Calculated properties

We ran anisotropic Eliashberg theory in r2SCAN on Ti₂GeC MAX phase [No. 194] and found that its T_c (anisotropic Eliashberg, r2SCAN) is 0.5 K. When it is measured, the superconducting temperature is 9.8 K (electrical resistance). We ran anisotropic Eliashberg theory in r2SCAN on Ta₂Te [No. 129] and found that its T_c (anisotropic Eliashberg, r2SCAN) is 11.4 K. We ran anisotropic Eliashberg theory in r2SCAN on ZrNbC₂ [No. 166] and found that its T_c (anisotropic Eliashberg, r2SCAN) is 6.9 K. When TaGe [P213] is calculated with anisotropic Eliashberg theory in r2SCAN, the T_c (anisotropic Eliashberg, r2SCAN) is 0.0 K.